Q: What does r²SCAN+rVV10 give for a ferroelectric Pca2_1 Hf<sub>0.5</sub>Zr<sub>0.5</sub>O<sub>2</sub>(001) film sandwiched between Mo(110) electrodes under short-circuit conditions (8 cation planes thick, ordered alloy, bcc Mo strained to fit the film, abrupt single-domain model, polarization counted from cubic fluorite, with 1/2 H added for each outermost cation at its top interface, polarized away from the top interface, planes counted from the interface that the polarization points away from) (remark: not checked against measurements)?
A: The mean QTAIM charge of the cations in cation plane 1 is 2.49 e, the mean QTAIM charge of the cations in cation plane 2 is 2.67 e, the mean QTAIM charge of the cations in cation plane 3 is 2.67 e, the mean QTAIM charge of the cations in cation plane 4 is 2.67 e, the mean QTAIM charge of the cations in cation plane 5 is 2.67 e and the mean QTAIM charge of the cations in cation plane 6 is 2.67 e.

Q: What does LAK ΔSCF on r²SCAN geometries give for a Ga atom (with a share of the trapped electrons; neighbours O at 1.80 and 1.93 Å; nearest metal In at 2.66 Å; 1.65 Å from the defect) at an O vacancy holding one H (charge -1; as H on metal; the missing O was bonded to 1 In and 2 Ga; nearest metals Ga at 1.6 Å, Ga at 1.8 Å, In at 2.3 Å, Zn at 3.2 Å and Zn at 3.2 Å) in amorphous InGaZnO4 of low density (4.75 g/cm³) (remark: not checked against measurements; a learned potential made the glass; metals trap two of the electrons, and in HSE06 such forms are almost never as stable as charge +1; without the cell's charged background, about 0.2 eV higher per unit of positive charge)?
A: The ΔE<sub>B</sub>(Ga 2p) with respect to the pristine-film Ga average is -0.02 eV.

Q: What does r²SCAN+rVV10 give for a rearranged form of bare β-Si3N4(0001), after replacing 4.0 N per nm² by 3 Cl each (1.50 nm² cell) (remark: a rebuilt layer, which a real surface needn't reach)?
A: The average Bader charge before modification on lifted surface Si bonded to 3 added Cl is 3.07 e, the average Bader atomic charge after the modification, for lifted surface Si bonded to 3 of the added Cl is 3.07 e, the initial mean length of the Si–N back bonds that survive modification, for surface Si that ends up lifted and bonded to 3 added Cl is 1.624 Å and the average length of the remaining back bonds to N on the modified surface, for lifted surface Si binding 3 added Cl is 1.745 Å.

Q: What does r2SCAN give for an O atom (bonded to 3 In; 2.88 Å from the defect) at an O vacancy (charge +2; the missing O was bonded to 3 In and 1 Zn; nearest metals In at 2.4 Å, Zn at 2.5 Å, In at 2.6 Å, In at 2.6 Å and In at 3.4 Å) in amorphous In-Ga-Zn oxide (In:Ga:Zn = 2:1:1) (remark: such values missed their lab check; a learned potential made the glass)?
A: The ¹⁷O quadrupole coupling C_Q (eQV_zz/h) is 6.48 MHz and the quadrupolar asymmetry parameter η<sub>Q</sub> is 0.43.

Task: estimate the rev-vdW-DF2 result for CH<sub>2</sub>C(O)CHNCHO/Cu(111).
Answer: shortest interfacial C–Cu bond, adsorbate C to surface Cu 2.09 Å, shortest interfacial O–Cu bond, adsorbate O to surface Cu 1.97 Å, shortest interfacial N–Cu bond, adsorbate N to surface Cu 2.06 Å, length of the longest C-C bond within the adsorbed species 1.46 Å, longest C–O bond in the adsorbed species 1.30 Å and longest C–N bond in the adsorbed species 1.43 Å

Q: What does transition-state theory on ωB97M(2)//PBE0-D3(BJ) give for the gas-phase reaction MoHBr4 → MoBr3 + HBr (remark: not checked against measurements; the products need a change of spin)?
A: The common logarithm of the unimolecular rate coefficient in the high-pressure limit (s⁻¹), 200 °C is 1.8, the common logarithm of the unimolecular rate coefficient in the high-pressure limit (s⁻¹), 300 °C is 4.0 and the common logarithm of the unimolecular rate coefficient in the high-pressure limit (s⁻¹), 400 °C is 5.5.

Task: estimate the r²SCAN+rVV10 result for wurtzite-structure AlN with 16.7% of its cation sites occupied by La ((0001) film, +1% biaxial strain, one Al<sub>40</sub>La<sub>8</sub>N<sub>48</sub> SQS, lowest-barrier unconstrained switching path found, 48 f.u.).
Answer: transition-state cell volume normalised by the number of cation sites 24.31 Å^3, axial ratio c/a at the transition state 1.594 and calculated energy band gap (at the transition state) 2.6 eV

Q: What does HISS give for oxygen interstitial (O_i) in amorphous Ga-Zn oxide with Ga:Zn = 2:1 (peroxide dumbbell when relaxed at charge 0, O–Ga 1.94/1.96 Å at one end, O–Ga 1.89 Å and O–Zn 2.33 Å at the other) (remark: a learned potential made the glass; not checked against measurements, and a related check on crystals missed; one site in one model)?
A: The transition level ε(0/2-) measured down from the CBM is 2.11 eV and the transition level ε(0/2-) measured from the VBM is 1.68 eV.

Task: estimate the DD-PBE0 on HSE06 geometries result for Al on Si's site next to B on Si's site in diamond cubic Si in Fd-3m (charge -1, spin 1/2, about C3v symmetry, nucleus: Si with 1 B at 2.04 Å and 3 Si at 2.39 to 2.40 Å, 2.04 Å from the atom with the most spin, mean of 3 alike) (remark: probably depends on the cell's size; rough, as it's sensitive to the k-mesh; the isotropic part lacks core polarization).
Answer: ²⁹Si Fermi contact term 7.84 MHz and ²⁹Si dipolar hyperfine coupling T (A∥ = a<sub>iso</sub> + 2T) -1.62 MHz

Q: What does r²SCAN+rVV10 give for the 180° domain wall parallel to (21-30) in Al<sub>0.750</sub>Y<sub>0.250</sub>N (wurtzite, P6_3mc) (kinked IDB*, kink spacing 2½ cells, migrating by kink motion, single random configuration of 216 sites) (remark: not checked against measurements; a lower form on the path isn't counted)?
A: The σ<sub>DW</sub> is 223 mJ/m².

Q: What does r²SCAN on r²SCAN+rVV10 geometries give for an O atom (in C2H3O2; bonded to C; accepting an H bond from N) of reacted acetic acid (split into C2H3O2 (on Hf) and H (on N)) on aminated monoclinic HfO<sub>2</sub>(001) (bridging NH<sub>2</sub>: 3.8 nm⁻², bridging OH: 3.8 nm⁻²) (adsorption density 0.95 nm⁻²) (remark: the surface is metastable, as it has a lower form; other products may be lower)?
A: The ground-state partial charge on O from Bader analysis is -1.22 e, the Bader atomic charge q(O) in the core-hole final state, hole charge counted is -0.69 e and the gain in QTAIM electron population of the adsorbate due to the core hole (exaggerates the charge transfer) is 0.17.

Q: What does RPBE//r²SCAN+rVV10 give for a full inhibitor layer of 1,2,4-triazole (bound by triazole → C2H3N3*) on bare Mo(110) (1.54 nm² cell, 2.6 molecules per nm²) (remark: r2SCAN+rVV10 missed its lab check on layers' densities and losses)?
A: The average reaction energy per molecule is -3.03 eV and the adsorption reaction energy of the weakest-bound molecule in the layer (negative = exothermic) is -2.75 eV.

Task: estimate the ωB97M-V//r²SCAN+rVV10 result for Ti(NMe2)4 adsorbed on a free monolayer of h-BN (molecular adsorption, coverage 0.74 nm⁻²) (remark: not checked against measurements).
Answer: adsorption energy (negative if bound) -0.74 eV

Q: What does r2SCAN give for O-site N in amorphous In-Zn mixed oxide ([In]:[Zn] = 1:3) (on a fourfold-coordinated O site with Zn neighbors at 1.96, 1.96, 2.00 and 2.05 Å in the defect-free host) (remark: a learned potential made the glass; not checked against measurements, and a related check on crystals missed; a single hole may be bound too weakly; one site in one model)?
A: The transition level ε(0/1-) measured down from the CBM is 0.41 eV and the transition level ε(0/1-) measured from the VBM is 0.60 eV.

Q: What does ωB97M-V//ωB97X-D3(BJ) give for gaseous SiH2(NEt2) (name: (diethylamido)dihydridosilicon)?
A: The Si 3p component of the MO emptied upon vertical ionization is 51 %, the N 2p component of the MO emptied upon vertical ionization is 22 %, the Si 3s component of the MO emptied upon vertical ionization is 11 %, the H 1s component of the MO emptied upon vertical ionization is 10 % and the RMS radius of the orbital vacated by vertical ionization is 1.9 Å.

Task: estimate the optB88-vdW//rev-vdW-DF2 result for NH<sub>3</sub>* dissociation to NH<sub>2</sub>* + H* on the HfN(100) surface exposing both Hf and N (remark: the same calculation in rev-vdW-DF2 missed its lab check; the program warned about an electronic state).
Answer: activation energy from the adsorbed reactant 1.06 eV and transition-state energy relative to the gas-phase reactant -0.05 eV

Q: What does ωB97M-V//ωB97X-D3(BJ) give for the gas-phase protolysis MoO2Cl2 + (CH3)2NNH2 → MoO2(CH3N(CH3)NH)Cl + HCl?
A: The Eckart tunneling coefficient of the highest-lying transition state at 100 °C is 1.2, the Eckart tunneling coefficient of the highest-lying transition state at 200 °C is 1.1, the Eckart tunneling coefficient of the highest-lying transition state at 300 °C is 1.1 and the Eckart tunneling coefficient of the highest-lying transition state at 400 °C is 1.1.

Task: estimate the r²SCAN+rVV10 result for Ba-doped SrTiO<sub>3</sub> perovskite (3 Ba replacing Sr per 4 f.u.) (cell relaxed to zero stress, most favorable configuration found, in space group Pm) (remark: not checked against measurements; a lower form of the perovskite cell exists).
Answer: average Ba bond length 2.818 Å, shortest Ba–ligand distance 2.750 Å, CN_eff(Ba) 11.9, largest barium shift from the ideal position 0.09 Å, average Sr bond length 2.780 Å and shortest Sr–ligand distance 2.692 Å

Task: estimate the r2SCAN result for an O atom (neighbours In at 2.08 Å (which has 6 O), In at 2.14 Å (5 O), In at 2.15 Å (5 O), In at 2.63 Å (5 O); 2.65 Å from the defect) at an O vacancy (charge 0; the missing O was bonded to 3 In; nearest metals In at 1.8 Å, In at 1.8 Å, In at 2.1 Å, Ga at 3.6 Å and Zn at 3.7 Å) in amorphous oxide with a metal composition of In:Ga:Zn = 3:1:2 (remark: such values missed their lab check; a learned potential made the glass).
Answer: ¹⁷O quadrupole coupling C_Q (eQV_zz/h) 3.51 MHz and quadrupolar asymmetry parameter η<sub>Q</sub> 0.42

Q: What does LDA on r²SCAN geometries give for slip by 1/3[-12-10] on (10-10) in Ru in P63/mmc (remark: not checked against measurements)?
A: The unstable stacking energy, atoms relaxed laterally as well as along the fault normal is 1272 mJ/m².

Q: What does binary-encounter-Bethe (BEB) theory on Hartree-Fock orbitals with an ωB97M-V threshold give for gaseous GaH2(NMe2) (name: (dimethylamido)dihydridogallium) (remark: not checked against measurements)?
A: The total electron ionization cross section at 70 eV is 11.5 Å², the total electron ionization cross section at 100 eV is 11.3 Å², the total electron ionization cross section at 200 eV is 9.08 Å², the total electron ionization cross section at 500 eV is 5.51 Å² and the total electron ionization cross section at 1000 eV is 3.43 Å².

Task: estimate the harmonic transition-state theory on r²SCAN+rVV10//rev-vdW-DF2 result for the reaction Ta(NH)I* + H* → Ta(NH)* + HI* on N-terminated ε-TaN(10-11) (remark: the same calculation in rev-vdW-DF2 missed its lab check on barriers; only an estimate, as no saddle converged).
Answer: log10(k<sub>f</sub>/s⁻¹) at 200 °C, per site at unit coverages -16.0, log10(k<sub>f</sub>/s⁻¹) at 300 °C, per site at unit coverages -10.7 and log10(k<sub>f</sub>/s⁻¹) at 400 °C, per site at unit coverages -7.0

Task: estimate the ωB97X-D3(BJ) result for the gas-phase reaction CH3CH2OH + Si(OH)(OSiH3)3 → H2O + Si(OSiH3)3(OCH2CH3) (second reactant: a molecular model of a lone silanol; surface modeled: silica).
Answer: length of the first reactant's hydrogen–oxygen bond undergoing reaction 0.96 Å, Mayer bond order of the reacting H-O bond in the first reactant 0.98, Si–O interatomic distance for the bond undergoing reaction in the second reactant 1.63 Å, Mayer bond order of the reacting Si-O bond in the second reactant 1.34 and Hirshfeld charge of the reacting Si atom in the second reactant 0.61 e

Task: estimate the r²SCAN molecular dynamics result for one impact of a neutral 15 eV He atom on pristine tungsten (100) surface (normal incidence, impact parameters 0.81 Å to top-layer W and 1.67 Å to W at depth 1.5 Å, slab at 0 K, depth measured from the topmost host atom, positive inward) (remark: one trajectory, not a mean).
Answer: projectile kinetic energy at 0.5 fs 14.98 eV, projectile kinetic energy at 2.9 fs 14.92 eV, projectile kinetic energy at 5.3 fs 14.78 eV, projectile kinetic energy at 7.8 fs 13.85 eV, projectile kinetic energy at 10.6 fs 6.25 eV and projectile kinetic energy at 11.1 fs 5.65 eV

Q: What does HSE06 give for titanium at an interstitial site (Ti<sub>i</sub>) in aluminum antimonide (AlSb) in F-43m (remark: a lower state may be missing; a charge may not be stable; this method missed its lab check on levels)?
A: The free-to-bound emission linewidth at room temperature (electron capture in charge state +2) is 0.18 eV.

Task: estimate the ωB97X-D3(BJ) result for gaseous SnMe3(SiCl3) (name: trimethyl(trichlorosilyl)tin).
Answer: zero-point energy 3.132 eV

Task: estimate the harmonic transition-state theory on RPBE//rev-vdW-DF2 result for the reaction HCO* → CH* + O* on Si-terminated NbSi2(10-12) (remark: the surface itself rearranges).
Answer: log10(k<sub>rev</sub>/s⁻¹) at 300 °C, per site at unit coverages -5.5

Task: estimate the r²SCAN-D4//ωB97X-D3(BJ) result for the encounter complex for gas-phase conversion of NbF<sub>5</sub> and Al(CH<sub>3</sub>)<sub>2</sub>Cl into NbClF<sub>4</sub> and Al(CH<sub>3</sub>)<sub>2</sub>F by ligand exchange (spin multiplicity 1) (remark: not checked against measurements).
Answer: H<sub>rel</sub> (298 K, separated reactants as zero) -92.8 kJ mol⁻¹

Task: estimate the r²SCAN+rVV10//rev-vdW-DF2 result for the dissociation of adsorbed Rh(CH<sub>2</sub>CHCH<sub>2</sub>)<sub>3</sub> into adsorbed Rh(CH<sub>2</sub>CHCH<sub>2</sub>)<sub>2</sub>(CH<sub>2</sub>CHCH) and H on NH-precovered Rh(111) (3.8 NH per nm²) (1.57 nm² of surface per periodic cell) (remark: the same calculation in rev-vdW-DF2 missed its lab check on clean surfaces' barriers; any barrier to entering the layer is left out; the slab's lower magnetic state isn't used).
Answer: transition-state energy relative to the gas-phase reactant -0.50 eV

Task: estimate the r2SCAN result for C40 tantalum disilicide (remark: not checked against measurements).
Answer: λ<sub>ep</sub> 0.391, λ<sub>tr</sub> (∥ a) 0.395, transport electron-phonon coupling strength λ<sub>tr</sub> for current along c 0.343 and logarithmically averaged phonon energy ħω_log 23.1 meV

Task: estimate the rev-vdW-DF2 result for AlCl* and CH<sub>3</sub>CH(CH<sub>2</sub>)CH<sub>3</sub>* formation from Al(CH<sub>3</sub>CH(CH<sub>2</sub>)CH<sub>3</sub>)Cl* on the Al<sub>3</sub>Sc(111) surface terminated by aluminum and scandium.
Answer: Al-C bond length in the transition state (breaking bond) 2.62 Å, ν‡ (magnitude of the imaginary frequency, fixed slab) 91 cm⁻¹, net QTAIM charge on the adsorbate in the transition state -1.01 e and zero-point vibrational energy correction to the forward reaction barrier -0.03 eV

Q: What does transition-state theory on rev-vdW-DF2//r²SCAN+rVV10 give for tetrakis(ethylmethylamido)hafnium adsorbed on a-SiO<sub>2</sub> with an OH site density of 4.1 sites/nm² (1.45 nm² slab cell, gas phase at 10 Pa) (remark: not checked against measurements; one patch of a glass that a learned potential made; the slab has a lower form)?
A: The log10 θ<sub>eq</sub> of the intact molecule at 250 °C, neglecting reactions is -6.0.